DFT results

crystal; space group; functional; result
Ba3Sc4O9; R-3m, no. 166; DFT-r2SCAN; hole mass (harmonic mean over directions) 1.248 m_e
CsNaCdSe2; I-4m2, no. 119; r2SCAN+D3(BJ); hole mass (harmonic mean over directions) 0.620 m_e
Hf2C; Fd-3m, no. 227; PET-OMAD-S (machine-learned potential); "shear modulus (Hill average) 63.88 GPa; Young's modulus (Hill average) 165.4 GPa; elastic constant C11 183.2 GPa; elastic constant C12 110.2 GPa; elastic constant C44 92.88 GPa; Poisson's ratio (Hill average) 0.295"
HfV3Ru4; P4/mmm, no. 123; DFT-PBEsol; "density of states within about 0.2 eV of the Fermi level 1.189 states/eV per atom; spin polarisation near the Fermi level 40.07 %; shear modulus (Hill average) 78.31 GPa; Young's modulus (Hill average) 212.1 GPa; elastic constant C11 354.1 GPa; elastic constant C12 188.6 GPa"